Simulation summary

1. Hf5Sn3 in P63/mcm, r2SCAN structure: r²SCAN + SOC + Boltzmann transport with a constant relaxation time (remark: the same calculation in r2SCAN missed its lab check on Hall coefficients for a constant mean free path) low-field Hall coefficient R$_{0}$ for H ∥ a at T = 295 K -0.203 ×10⁻¹⁰ m³/C, ordinary part of the weak-field Hall coefficient at 295 K for H//c (R$_{H}$ < 0 if electron-like) 14.7 ×10⁻¹⁰ m³/C, orientationally averaged weak-field ordinary Hall coefficient at 295 K 4.78 ×10⁻¹⁰ m³/C
2. cubic Mg$_{3}$La in Fm$\bar{3}$m: r²SCAN + Boltzmann transport with electron-phonon scattering (remark: this method missed its lab check on Hall coefficients for a constant mean free path) ordinary R$_{H}$ at 295 K (low-field limit, negative if electron-like) -3.84 ×10⁻¹⁰ m³/C, 295 K carrier Hall mobility (phonon scattering only) 19 cm2/V·s
3. MnP-type rhodium germanide, relaxed using the r2SCAN functional, b the shortest axis and c the longest: r²SCAN + Boltzmann transport with a constant relaxation time (remark: this method missed its lab check on Hall coefficients for a constant mean free path; a component's sign depends on the scattering that is assumed; so anisotropic that a polycrystal's value can lie far from the mean) low-field Hall coefficient R$_{0}$ for H ∥ a at T = 295 K 3.22 ×10⁻¹⁰ m³/C, initial slope dρ_H/dB of the ordinary Hall resistivity for B ∥ b at 295 K (negative if electron-like) -1.36 ×10⁻¹⁰ m³/C, ordinary part of the weak-field Hall coefficient at 295 K for H//c (R$_{H}$ < 0 if electron-like) 3.33 ×10⁻¹⁰ m³/C, orientationally averaged weak-field ordinary Hall coefficient at 295 K 1.73 ×10⁻¹⁰ m³/C
4. L21 GaCu$_{2}$Sc, crystal structure from r2SCAN: HSE06 + Boltzmann transport with a constant mean free path (remark: the same calculation in r2SCAN missed its lab check) ordinary R$_{H}$ at 295 K (low-field limit, negative if electron-like) 2.37 ×10⁻¹⁰ m³/C
5. hexagonal ZnCaSi in P6$_{3}$/mmc, crystal structure from r2SCAN: HSE06 + Boltzmann transport with a constant relaxation time (remark: the same calculation in r2SCAN missed its lab check on Hall coefficients for a constant mean free path; its Fermi surface is small, so slight doping could change this greatly; the mean Hall coefficient's sign depends on the scattering that is assumed) low-field Hall coefficient R$_{0}$ for H ∥ a at T = 295 K 79.2 ×10⁻¹⁰ m³/C, ordinary part of the weak-field Hall coefficient at 295 K for H//c (R$_{H}$ < 0 if electron-like) 449 ×10⁻¹⁰ m³/C, orientationally averaged weak-field ordinary Hall coefficient at 295 K 203 ×10⁻¹⁰ m³/C
6. hexagonal ZnYGe in P6$_{3}$/mmc, crystal structure from r2SCAN: PBEsol + Boltzmann transport with a constant relaxation time (remark: the same calculation in r2SCAN missed its lab check on Hall coefficients for a constant mean free path; the mean Hall coefficient's sign depends on the scattering that is assumed) low-field Hall coefficient R$_{0}$ for H ∥ a at T = 295 K 1.96 ×10⁻¹⁰ m³/C, ordinary part of the weak-field Hall coefficient at 295 K for H//c (R$_{H}$ < 0 if electron-like) 5.36 ×10⁻¹⁰ m³/C, orientationally averaged weak-field ordinary Hall coefficient at 295 K 3.09 ×10⁻¹⁰ m³/C
7. orthorhombic Al$_{2}$Ca$_{3}$Ge$_{2}$ in Immm, r2SCAN-optimized geometry with lattice parameters a < b < c: LAK + Boltzmann transport with a constant relaxation time (remark: the same calculation in r2SCAN missed its lab check on Hall coefficients for a constant mean free path; a component's sign depends on the scattering that is assumed; so anisotropic that a polycrystal's value can lie far from the mean) low-field Hall coefficient R$_{0}$ for H ∥ a at T = 295 K 3.65 ×10⁻¹⁰ m³/C, initial slope dρ_H/dB of the ordinary Hall resistivity for B ∥ b at 295 K (negative if electron-like) -0.155 ×10⁻¹⁰ m³/C, ordinary part of the weak-field Hall coefficient at 295 K for H//c (R$_{H}$ < 0 if electron-like) 4.67 ×10⁻¹⁰ m³/C, orientationally averaged weak-field ordinary Hall coefficient at 295 K 2.72 ×10⁻¹⁰ m³/C
8. tetragonal RhLaAs in I4$_{1}$md, crystal structure from r2SCAN: PBEsol + Boltzmann transport with a constant relaxation time (remark: the same calculation in r2SCAN missed its lab check on Hall coefficients for a constant mean free path; a component's sign depends on the scattering that is assumed) low-field Hall coefficient R$_{0}$ for H ∥ a at T = 295 K 3.49 ×10⁻¹⁰ m³/C, ordinary part of the weak-field Hall coefficient at 295 K for H//c (R$_{H}$ < 0 if electron-like) -1.03 ×10⁻¹⁰ m³/C, orientationally averaged weak-field ordinary Hall coefficient at 295 K 1.98 ×10⁻¹⁰ m³/C
9. hexagonal close-packed lead, crystal structure from r2SCAN: r²SCAN + SOC + Boltzmann transport with a constant mean free path (remark: the same calculation in r2SCAN missed its lab check; a component's sign depends on the scattering that is assumed) low-field Hall coefficient R$_{0}$ for H ∥ a at T = 295 K 0.388 ×10⁻¹⁰ m³/C, ordinary part of the weak-field Hall coefficient at 295 K for H//c (R$_{H}$ < 0 if electron-like) 0.725 ×10⁻¹⁰ m³/C, orientationally averaged weak-field ordinary Hall coefficient at 295 K 0.500 ×10⁻¹⁰ m³/C
10. orthorhombic CdPt$_{2}$Sr$_{2}$ in Immm, r2SCAN-optimized geometry with lattice parameters a < b < c: PBEsol + Boltzmann transport with a constant relaxation time (remark: the same calculation in r2SCAN missed its lab check on Hall coefficients for a constant mean free path; a component's sign depends on the scattering that is assumed) low-field Hall coefficient R$_{0}$ for H ∥ a at T = 295 K 0.409 ×10⁻¹⁰ m³/C, initial slope dρ_H/dB of the ordinary Hall resistivity for B ∥ b at 295 K (negative if electron-like) -1.13 ×10⁻¹⁰ m³/C, ordinary part of the weak-field Hall coefficient at 295 K for H//c (R$_{H}$ < 0 if electron-like) 0.706 ×10⁻¹⁰ m³/C, orientationally averaged weak-field ordinary Hall coefficient at 295 K -0.005 ×10⁻¹⁰ m³/C
11. orthorhombic PtScGe in Pnma, relaxed using the r2SCAN functional, b the shortest axis and c the longest: PBEsol + Boltzmann transport with a constant mean free path (remark: the same calculation in r2SCAN missed its lab check; so anisotropic that a polycrystal's value can lie far from the mean) low-field Hall coefficient R$_{0}$ for H ∥ a at T = 295 K 3.12 ×10⁻¹⁰ m³/C, initial slope dρ_H/dB of the ordinary Hall resistivity for B ∥ b at 295 K (negative if electron-like) 1.75 ×10⁻¹⁰ m³/C, ordinary part of the weak-field Hall coefficient at 295 K for H//c (R$_{H}$ < 0 if electron-like) 2.11 ×10⁻¹⁰ m³/C, orientationally averaged weak-field ordinary Hall coefficient at 295 K 2.33 ×10⁻¹⁰ m³/C
12. LuNiAl2 in Cmcm, r2SCAN structure, axes a < c < b: r²SCAN + SOC + Boltzmann transport with a constant relaxation time (remark: the same calculation in r2SCAN missed its lab check on Hall coefficients for a constant mean free path; a component's sign depends on the scattering that is assumed; so anisotropic that a polycrystal's value can lie far from the mean) low-field Hall coefficient R$_{0}$ for H ∥ a at T = 295 K -0.003 ×10⁻¹⁰ m³/C, initial slope dρ_H/dB of the ordinary Hall resistivity for B ∥ b at 295 K (negative if electron-like) 2.16 ×10⁻¹⁰ m³/C, ordinary part of the weak-field Hall coefficient at 295 K for H//c (R$_{H}$ < 0 if electron-like) 3.19 ×10⁻¹⁰ m³/C, orientationally averaged weak-field ordinary Hall coefficient at 295 K 1.78 ×10⁻¹⁰ m³/C
13. monoclinic InPt$_{2}$Ca$_{2}$ in C2/c, structure optimized with r2SCAN, axes chosen so that a > c > b: HSE06 + Boltzmann transport with a constant relaxation time (remark: the same calculation in r2SCAN missed its lab check on Hall coefficients for a constant mean free path; the mean Hall coefficient's sign depends on the scattering that is assumed) orientationally averaged weak-field ordinary Hall coefficient at 295 K -3.47 ×10⁻¹⁰ m³/C
14. tetragonal CdPt$_{5}$P in P4/mmm, crystal structure from r2SCAN: PBEsol + Boltzmann transport with a constant mean free path (remark: the same calculation in r2SCAN missed its lab check; a component's sign depends on the scattering that is assumed) low-field Hall coefficient R$_{0}$ for H ∥ a at T = 295 K 5.51 ×10⁻¹⁰ m³/C, ordinary part of the weak-field Hall coefficient at 295 K for H//c (R$_{H}$ < 0 if electron-like) 1.83 ×10⁻¹⁰ m³/C, orientationally averaged weak-field ordinary Hall coefficient at 295 K 4.28 ×10⁻¹⁰ m³/C
15. Lu4NiGa12 in Im-3m, r2SCAN structure: HSE06 + Boltzmann transport with a constant mean free path (remark: the same calculation in r2SCAN missed its lab check; the mean Hall coefficient's sign depends on the scattering that is assumed) ordinary R$_{H}$ at 295 K (low-field limit, negative if electron-like) -0.466 ×10⁻¹⁰ m³/C
16. hexagonal Pt$_{3}$LiB in P$\bar{6}$2m, crystal structure from r2SCAN: PBEsol + Boltzmann transport with a constant mean free path (remark: the same calculation in r2SCAN missed its lab check; so anisotropic that a polycrystal's value can lie far from the mean) low-field Hall coefficient R$_{0}$ for H ∥ a at T = 295 K 0.657 ×10⁻¹⁰ m³/C, ordinary part of the weak-field Hall coefficient at 295 K for H//c (R$_{H}$ < 0 if electron-like) -0.558 ×10⁻¹⁰ m³/C, orientationally averaged weak-field ordinary Hall coefficient at 295 K 0.252 ×10⁻¹⁰ m³/C